Computed values

monoclinic P21/c ZrO2 with 6.25% cation-site Sc doping and 1.56% of O sites vacant for charge compensation, Zr30Sc2O63 SQS supercell, one configuration, matched to the polar phase's (001) plane at +2% biaxial strain, own lowest-energy orientation
functional: r²SCAN+rVV10
CN_eff(Sc): 6.2
average bond distance of Sc to its bonded neighbors: 2.127 Å
CN_eff(Zr): 6.6
average bond distance of Zr to its bonded neighbors: 2.137 Å
CN_eff(O): 3.4
average bond distance of O to its bonded neighbors: 2.139 Å

LaScO3 perovskite, (001) epilayer with -2% biaxial strain, sp. gr. P21/m
functional: r²SCAN+rVV10
remark: not checked against measurements
CN_eff(Sc): 6
maximum displacement of scandium atoms from their ideal sites: 0.00 Å
maximum displacement of oxygen atoms from their ideal sites: 0.59 Å